DFT results

## Mn₄BeSn₇ (space group Imm2), far pair
PBEsol results
a: 9.032 Å
cell length b: 10.58 Å
c lattice constant: 9.128 Å
closest separation of the Be atom pair: 4.532 Å

## ordered TiPtSe₂.₅Te₁.₅ (space group P3m1), iodine dopant on a tellurium site (I(Te)) (site 2 of 3), 1 in 9
rVV10 results
a: 3.830 Å
c lattice constant: 23.33 Å
average bond length at the dopant site (3 nearest neighbors): 2.819 Å
relative variation of the volume per atom: 1.118 %

## PdTe2 (space group P-3m1), Ag substituting for Pd, 1 in 9
r2SCAN results
a: 4.094 Å
c lattice constant: 5.205 Å
average bond length at the dopant site (6 nearest neighbors): 2.859 Å
relative variation of the volume per atom: 0.772 %

## Hf₂Ga₂Al (space group P4/mbm), scandium dopant on a hafnium site (Sc(Hf)), 1 in 16
r2SCAN results
a: 6.647 Å
c lattice constant: 4.015 Å
average bond length at the dopant site (15 nearest neighbors): 3.126 Å
relative variation of the volume per atom: 0.237 %

## Ni₂InO₄ (space group I4₁/amd), copper dopant on a nickel site (Cu(Ni)), 1 in 8
PBEsol results
remark: doubtful
a: 5.987 Å
c lattice constant: 8.470 Å
average bond length at the dopant site (6 nearest neighbors): 2.043 Å
relative variation of the volume per atom: 0.431 %

## SrAg₂Te₂ (space group I4/mmm), arsenic dopant on a tellurium site (As(Te)), 1 in 18
r2SCAN results
a: 4.265 Å
c lattice constant: 15.17 Å
average bond length at the dopant site (4 nearest neighbors): 2.710 Å
relative variation of the volume per atom: -1.005 %

## B82-Zr₂Al (space group P6₃/mmc)
r2SCAN results
a: 4.899 Å
c lattice constant: 5.937 Å
volumetric mass density: 5.636 g cm⁻³
avg. NN distance rNN: 2.875 Å
average distance from Zr to its 11 nearest neighbors: 3.103 Å
observed: a = 4.89 Å (NiAs type); Zr2Al (phase not stated): density = 5.654 g/cm³ (X-ray density)

## AgO (space group C2/c)
r2SCAN results
a: 13.46 Å
cell length b: 3.441 Å
c lattice constant: 5.616 Å
volumetric mass density: 6.935 g cm⁻³
avg. NN distance rNN: 2.028 Å
average distance from Ag to its 2 nearest neighbors: 2.033 Å
observed: AgO (P21/c): density = 7.44 g/cm³ (298 K)

## AuZnGe (space group F4̄3m), silver dopant on a gold site (Ag(Au)), 1 in 8
r2SCAN results
a: 6.077 Å
average bond length at the dopant site (8 nearest neighbors): 2.637 Å
relative variation of the volume per atom: 0.038 %

## VWMo₂Si₈ (space group Cmm2)
r2SCAN results
a: 4.508 Å
cell length b: 7.802 Å
c lattice constant: 9.001 Å
volumetric mass density: 6.833 g cm⁻³
avg. NN distance rNN: 2.575 Å
minimum interatomic distance: 2.556 Å

## TaPd₂ (space group Immm), tungsten dopant on a palladium site (W(Pd)), 1 in 18
r2SCAN results
a: 2.868 Å
cell length b: 3.844 Å
c lattice constant: 8.506 Å
average bond length at the dopant site (12 nearest neighbors): 2.806 Å
relative variation of the volume per atom: 0.605 %

## TaTi₃Si₂Ge₂ (space group Pmm2)
r2SCAN results
a: 3.633 Å
cell length b: 4.551 Å
c lattice constant: 7.493 Å

## CuCo₃Ni₂S₈ (space group R3m)
r2SCAN results
a: 6.622 Å
c lattice constant: 16.34 Å

## MgSn2O5 (space group Cmc21), Cl substituting for O (site 5 of 5), 5% Cl
r2SCAN results
a: 3.925 Å
cell length b: 10.51 Å
c lattice constant: 10.60 Å
average bond length at the dopant site (3 nearest neighbors): 2.514 Å
relative variation of the volume per atom: 5.059 %

## Zr4SnSe5Te5 (space group P3m1), P substituting for Se (site 5 of 5), 1 in 20
r2SCAN+D3(BJ) results
a: 3.886 Å
c lattice constant: 32.45 Å
average bond length at the dopant site (3 nearest neighbors): 2.538 Å
relative variation of the volume per atom: -0.468 %

## GaSe (space group P6̄m2), chromium dopant on a gallium site (Cr(Ga)) (site 1 of 2), 1 in 16
r2SCAN+D3(BJ) results
a: 3.769 Å
c lattice constant: 15.88 Å
average bond length at the dopant site (4 nearest neighbors): 2.444 Å
relative variation of the volume per atom: -0.586 %